Calculated properties

reaction RhCp(CO)2* + O* → Rh(CO)2* + cyclo[CH(O)CHCHCHCH]* on Rh(211)
functional: rev-vdW-DF2
remark: the barrier may be far too high, as the path may not begin at the reactant's lowest pose
dTS(Rh-C), breaking bond: 2.73 Å
transition-state C–O distance for the bond being formed: 2.02 Å
rigid-slab imaginary frequency at the first-order saddle point, given as a positive number: 365 cm-1
Q_ads^TS (Bader, net): -0.95 e
ZPE difference between transition state and initial state: -0.01 eV